compound & system & theory & remark & result \\
\hline
a-In–Ga–Zn–O with cation ratio In:Ga:Zn = 2:1:2 & Zn atom (bonded to 4 O; 3.96 Å from the defect) at an O vacancy holding two H (charge 0; as two H on metals; the missing O was bonded to 1 In, 1 Ga and 2 Zn; nearest metals Zn at 2.0 Å, Zn at 2.0 Å, Ga at 2.5 Å, In at 2.8 Å and Zn at 3.1 Å) & DFT (r2SCAN) & such values missed their lab check; a learned potential made the glass; includes a lasting rearrangement of the glass & quadrupole coupling C_Q of ⁶⁷Zn -21.9 MHz; field-gradient asymmetry η 0.77 \\
reduced-density amorphous InGaZnO4 (ρ = 5.24 g cm⁻³) & Zn atom (bonded to 4 O; 3.59 Å from the defect) at interstitial H (charge -1; as H on metal; nearest metals Zn at 1.6 Å, Zn at 1.7 Å, Ga at 2.7 Å, Zn at 3.1 Å and In at 3.1 Å) & LAK on r²SCAN geometries & such values missed their lab check; a learned potential made the glass; usually not the lowest form at this charge & quadrupole coupling C_Q of ⁶⁷Zn 18.5 MHz \\
amorphous indium-zinc oxide (1:3 In:Zn) & Zn atom (bonded to 4 O; 3.72 Å from the defect) at an O vacancy holding one H (charge +1; as H on metal; the missing O was bonded to 2 In and 2 Zn; nearest metals Zn at 1.8 Å, In at 2.2 Å, In at 2.4 Å, Zn at 2.6 Å and Zn at 3.0 Å) & DFT (r2SCAN) & such values missed their lab check; a learned potential made the glass & quadrupole coupling C_Q of ⁶⁷Zn -25.7 MHz; field-gradient asymmetry η 0.55 \\